Simulation summary

Q: What does r²SCAN give for fcc Ir Σ9 (221)[1-10] symmetrical tilt grain boundary with O impurity (Γ = 1/0.89 atoms/nm²) (remark: only its sign was checked against measurements)?
A: The Rice-Wang change in work of separation per solute atom, solute at its most stable site on either fracture surface (negative if embrittling) is -3.46 eV and the Δ(2γ_int), solute at its most stable site on either fracture surface is -0.62 J/m².

Q: What does r²SCAN+rVV10//rev-vdW-DF2 give for the bond scission of adsorbed COOH that gives COH* and O* on molybdenum (111) (remark: not checked against measurements)?
A: The reaction energy for separately adsorbed reactants and products is -0.70 eV.

Task: estimate the PBE0-D3(BJ)//ωB97X-D3(BJ) result for the reaction GeH3(SiH3)(g) + e⁻ → GeH2(SiH3)⁺(g) + H(g) + 2e⁻ (remark: not checked against measurements).
Answer: thermochemical threshold at 0 K 10.86 eV

Q: What does LAK on r²SCAN geometries give for an O atom (bonded to 2 In and 1 Ga; 3.35 Å from the defect) at an O vacancy holding one H (charge +1; as H on metal; the missing O was bonded to 1 In and 2 Ga; nearest metals Ga at 1.7 Å, In at 2.2 Å, Ga at 2.5 Å, Zn at 3.0 Å and Ga at 3.5 Å) in amorphous InGaZnO4 of low density (5.53 g/cm³) (remark: such values missed their lab check; a learned potential made the glass)?
A: The ¹⁷O NMR quadrupolar coupling parameter C_Q is 4.15 MHz.

Q: What does scalar-relativistic r²SCAN give for an isolated neutral He–Pt atom pair (lowest potential curve found, separated-atom asymptote set to zero) (remark: not checked against measurements)?
A: The interaction potential at an internuclear distance of 0.35 Å is 701.9 eV, the interaction potential at an internuclear distance of 0.4 Å is 493.8 eV, the interaction potential at an internuclear distance of 0.45 Å is 353.4 eV and the interaction potential at an internuclear distance of 0.5 Å is 256.6 eV.

Task: estimate the harmonic transition-state theory on r²SCAN+rVV10//rev-vdW-DF2 result for the dissociation of adsorbed SiH3Cl into adsorbed SiH2Cl and H on the Ni/Si-terminated NiSi(111) surface (remark: the same calculation in rev-vdW-DF2 missed its lab check on barriers; the saddle is mainly another motion than the bond's breaking).
Answer: log10 of the rate constant of the forward reaction in s⁻¹ at 200 °C 10.2, log10 of the rate constant of the forward reaction in s⁻¹ at 300 °C 10.4, log10 of the rate constant of the forward reaction in s⁻¹ at 400 °C 10.6, log10 of the backward rate constant in site⁻¹ s⁻¹ at 300 °C and unit coverages -1.4 and base-10 logarithm of the reactive sticking coefficient at 300 °C -1.6

Task: estimate the r²SCAN result for a freestanding (111) thin film (t = 3.07 nm) of cobalt disilicide in Fm-3m, cubic (30 atomic layers, Si termination top and bottom, bulk-truncated d12(Si–Co) = 0.77 Å, ordered N adatoms (8.2 nm⁻²) on the top face only, 300 K, I ∥ [10-1]) (remark: not checked against measurements; the adsorbed layer is unstable against desorbing as molecules).
Answer: ballistic electrical conductance per unit transverse length 27.7 G₀/nm, area-normalized ballistic conductance 0.700 ×10¹⁵ S/m², bulk-normalized ballistic conductance per area 0.876, σ/σ_bulk in the constant relaxation time approximation with τ = τ_bulk 0.680 and ballistic conductance normalized to the clean-film value in the same crystallographic direction 0.924

Q: What does LAK on r²SCAN geometries give for an In atom (bonded to 6 O; 2.78 Å from the defect) at an O vacancy holding one H (charge +1; as H on metal; the missing O was bonded to 4 In; nearest metals In at 2.1 Å, In at 2.2 Å, In at 2.8 Å, Zn at 3.2 Å and In at 3.2 Å) in a-In-Zn-O (cation ratio In:Zn = 1:1) (remark: such values missed their lab check, which had only other elements; a learned potential made the glass; includes a lasting rearrangement of the glass)?
A: The indium-115 quadrupolar coupling C_Q is -253 MHz.